DFT results

formula, case, theory, remark, mean effective co-ordination number of niobium, average Nb bond length [Å], average atoms-in-molecules (AIM) charge on niobium [e], mean cation-only coordination number of N, average N bond length [Å], average atoms-in-molecules (AIM) charge on nitrogen [e]
isolated slab with 6 metal-atom layers built from bulk P42/nmc ZrO2 in the (101) orientation, "indexed on a 3.6 × 3.6 × 5.2 Å cell, bare, doped with 1 Nb for Zr and 1 N for O per 45 Å² cell, dopants in the middle layers", r²SCAN+rVV10, not checked against measurements, 4.3, 1.955, 2.71, 4, 2.180, -1.54